{"compound": "bare Ir(111)", "system": "surface Ir atom (bonded to 9 Ir, and to W of the adsorbate; level with the adsorbate-free surface's top heavy atom) beside reacted WCl6 (split into Cl5W (on Ir) and Cl (on Ir)), coverage 0.98 per nm²", "method": "r2SCAN+rVV10", "remark": "other products may be lower", "Ir-Ir bond length (min) [Å]": 2.69, "longest Ir–Ir bond length [Å]": 2.78, "r(Ir_surf–W_ads) [Å]": 2.47}